Computed values

According to a mean-field microkinetic model on RPBE//rev-vdW-DF2 (worse than guessing on published processes), the Rh(C₂H₄)₂(acac)/(CH₃)₃CNH₂ thermal ALD process for Rh on Rh(111) (doses: 10 Pa for 2 s then 100 Pa for 10 s, with 5 s purges, acac: acetylacetonate) (remark: this model missed its lab check; the model has no sink for the precursor's carbon, so any that stays limits growth; no growth of Rh, with solid C favoured; that may be false, as this functional puts deposition too far uphill) has a net Rh GPC at 300 °C of 0.00 atoms/nm².